First-principles data

Y4IrAg in F-43m by r2SCAN meta-GGA => mean Bader charge on yttrium atoms 1.18 e, mean Bader charge on iridium atoms -2.93 e, mean Bader charge on silver atoms -1.60 e
Rb<sub>3</sub>Co<sub>2</sub>PaO<sub>6</sub> in #12 by r²SCAN+U => mean Bader charge on rubidium atoms 0.82 e, mean Bader charge on cobalt atoms 1.35 e, mean Bader charge on protactinium atoms 2.85 e, mean Bader charge on oxygen atoms -1.33 e
C<sub>14</sub>H<sub>10</sub>N<sub>2</sub>O<sub>4</sub>W in #15 by r²SCAN+rVV10 => mean Bader charge on nitrogen atoms -1.36 e, mean Bader charge on hydrogen atoms 0.08 e, mean Bader charge on tungsten atoms 1.70 e, mean Bader charge on carbon atoms 0.36 e, mean Bader charge on oxygen atoms -1.23 e
Li<sub>2</sub>LaAlH<sub>8</sub> in #2 by r2SCAN meta-GGA => mean Bader charge on lithium atoms 0.88 e, mean Bader charge on lanthanum atoms 1.88 e, mean Bader charge on aluminum atoms 2.34 e, mean Bader charge on hydrogen atoms -0.75 e
LaGaV<sub>2</sub>O<sub>8</sub> in #164 by r2SCAN meta-GGA => mean Bader charge on lanthanum atoms 2.27 e, mean Bader charge on gallium atoms 2.10 e, mean Bader charge on vanadium atoms 2.27 e, mean Bader charge on oxygen atoms -1.11 e
MgHf2ZrN in P4/mmm by r2SCAN meta-GGA => mean Bader charge on magnesium atoms 1.47 e, mean Bader charge on hafnium atoms 0.15 e, mean Bader charge on zirconium atoms 0.53 e, mean Bader charge on nitrogen atoms -2.29 e
SrZnSi in #194 by r2SCAN meta-GGA => mean Bader charge on strontium atoms 1.39 e, mean Bader charge on zinc atoms -0.26 e, mean Bader charge on silicon atoms -1.13 e
Ca<sub>2</sub>Ag<sub>6</sub>Sn in #12 by r2SCAN meta-GGA => mean Bader charge on calcium atoms 1.41 e, mean Bader charge on silver atoms -0.39 e, mean Bader charge on tin atoms -0.50 e